First-principles data

crystal  space group  method  mean atomic volume [A^3/atom]
Sc3MgIr2  P4/mmm, No. 123  DFT-r2SCAN  19.4